Calculated properties

| Compound | Symmetry | System | Theory | Remark | Result |
|---|---|---|---|---|---|
| gallium nitride | - | complex formed by the Ga vacancy and Mn substituting for Ga (V_Ga–Mn_Ga), charge +1, spin 2, about C1 symmetry, nucleus: Mn with 4 N at 1.68 to 1.86 Å, part of the defect and with the most spin | r2SCAN on HSE06 geometries | a state with opposed spins is lower; the ground state is unsure | Voronoi spin population of the atom 1.935 electrons |
| 4H-silicon carbide | - | complex formed by F substituting for C and Al substituting for Si (F_C–Al_Si), 4H polytype, charge +1, spin 1/2, on the hexagonal site of Si and the quasi-cubic site of C, about Cs symmetry, nucleus: Si with 3 C at 1.83 to 1.85 Å, with the most spin, mean of 2 alike | r2SCAN on HSE06 geometries | this charge is never the stable one | Voronoi spin population of the atom 0.248 electrons |
| indium phosphide | - | antisite In on the P sublattice (In_P), charge -1, spin 1/2, about Cs symmetry, nucleus: P with 4 In at 2.56 to 2.57 Å, 4.26 Å from the atom with the most spin, mean of 2 alike | hybrid DFT (HSE06) | - | Voronoi spin population of the atom 0.061 electrons; s-orbital spin population in the atom's PAW sphere 0.004 electrons; p-orbital spin population in the atom's PAW sphere 0.030 electrons; integrated d spin density inside the atomic PAW sphere 0.001 electrons |
| Si2N2O | Cmc21 | C on N's site next to N on O's site, charge -1, spin 1/2, about C1 symmetry, nucleus: Si with 3 N at 1.62 to 1.76 Å and 1 C at 1.82 Å, 1.82 Å from the atom with the most spin | r2SCAN on HSE06 geometries | - | Voronoi spin population of the atom -0.005 electrons |
| monoclinic hafnium oxide | P2₁/c | complex formed by Ti substituting for Hf and Si substituting for Hf (Ti_Hf–Si_Hf), charge +1, spin 1/2, about C1 symmetry, nucleus: Ti with 6 O at 1.81 to 2.28 Å, part of the defect, 3.16 Å from the atom with the most spin | r2SCAN on HSE06 geometries | a lower, rearranged state exists | Voronoi spin population of the atom 0.000 electrons |
| m-zirconia | - | complex formed by the O vacancy and La substituting for Zr (V_O–La_Zr), charge -2, spin 1/2, on the O site with 3 Zr at a mean 2.09 Å, about C1 symmetry, nucleus: Zr with 6 O at 2.16 to 2.46 Å, with the most spin | DD-PBE0 on HSE06 geometries | - | Voronoi spin population of the atom 0.435 electrons |
| HZO | Pc | Ag substituting for Hf (Ag_Hf), polar orthorhombic phase, Hf and Zr in alternate (001) planes, charge +1, spin 1, about C1 symmetry, nucleus: Zr with 7 O at 2.02 to 2.26 Å, 4.37 Å from the atom with the most spin | hybrid DFT (HSE06) | a lower, rearranged state exists | Voronoi spin population of the atom -0.014 electrons; s-orbital spin population in the atom's PAW sphere -0.003 electrons; integrated d spin density inside the atomic PAW sphere -0.010 electrons |
| h-boron nitride | P6₃/mmc | complex formed by the B vacancy and Si substituting for B (V_B–Si_B), at the measured lattice, charge -1, spin 1/2, about C1 symmetry, nucleus: Si with 4 N at 1.64 to 1.92 Å, part of the defect, 4.01 Å from the atom with the most spin | hybrid DFT (HSE06) | - | Voronoi spin population of the atom 0.002 electrons; p-orbital spin population in the atom's PAW sphere 0.001 electrons; integrated d spin density inside the atomic PAW sphere 0.001 electrons |
| silicon | - | complex formed by S at a substitutional site and Au at a substitutional site (S_Si–Au_Si), charge +1, spin 1, about C3v symmetry, nucleus: Si with 3 Si at 2.33 to 2.34 Å and 1 Au at 2.40 Å, 2.4 Å from the atom with the most spin, mean of 3 alike | PBEsol on HSE06 geometries | the ground state is unsure | Voronoi spin population of the atom 0.210 electrons |
| zircon-type hafnium silicate | - | complex formed by the Si vacancy and Ti substituting for Hf (V_Si–Ti_Hf), charge -1, spin 1/2, about C2v symmetry, nucleus: Si with 4 O at 1.62 to 1.64 Å, 4.28 Å from the atom with the most spin, mean of 2 alike | r2SCAN on HSE06 geometries | - | Voronoi spin population of the atom 0.000 electrons |
| hexagonal lanthanum oxide | - | complex formed by the O vacancy and Y substituting for La (V_O–Y_La), charge +1, spin 1/2, on the O site with 6 La at a mean 2.73 Å, about Cs symmetry, nucleus: La with 7 O at 2.35 to 2.74 Å, 7.33 Å from the atom with the most spin | r2SCAN on HSE06 geometries | - | Voronoi spin population of the atom 0.001 electrons |
| bixbyite indium oxide | Ia3̄ | Bi substituting for In (Bi_In), charge +1, spin 1/2, on the In site with 6 O at a mean 2.19 Å, about C2 symmetry, nucleus: In with 6 O at 2.12 to 2.26 Å, 3.42 Å from the atom with the most spin, mean of 2 alike | r2SCAN on HSE06 geometries | - | Voronoi spin population of the atom 0.000 electrons |
| zircon-type ZrSiO₄ | - | complex formed by La substituting for Zr and F substituting for O (La_Zr–F_O), charge -1, spin 1/2, about Cs symmetry, nucleus: Si with 4 O at 1.61 to 1.63 Å, 3.66 Å from the atom with the most spin, mean of 2 alike | r2SCAN on HSE06 geometries | this charge is never the stable one | Voronoi spin population of the atom 0.006 electrons |
| tetragonal strontium titanate | - | Rh substituting for Ti (Rh_Ti), charge 0, spin 1/2, about C1 symmetry, nucleus: Rh with 6 O at 1.93 to 2.01 Å, part of the defect and with the most spin | r2SCAN on HSE06 geometries | some of the distortion may be the host's own | Voronoi spin population of the atom 0.603 electrons |
| gallium phosphide | - | complex formed by a H interstitial and Mg substituting for Ga (Hᵢ–Mg_Ga), charge -1, spin 1/2, about Cs symmetry, nucleus: Ga with 4 P at 2.34 to 2.37 Å and 1 H at 2.61 Å, 3.88 Å from the atom with the most spin, mean of 2 alike | PBEsol on HSE06 geometries | this charge is never the stable one | Voronoi spin population of the atom 0.012 electrons |
| alpha-alumina | R3̄c | complex formed by Zr substituting for Al and Zr substituting for Al (Zr_Al–Zr_Al), charge +1, spin 1/2, about D3 symmetry, nucleus: O with 3 Al at 1.85 to 2.00 Å and 1 Zr at 2.02 Å, 2.02 Å from the atom with the most spin, mean of 6 alike | r2SCAN on HSE06 geometries | - | Voronoi spin population of the atom 0.017 electrons |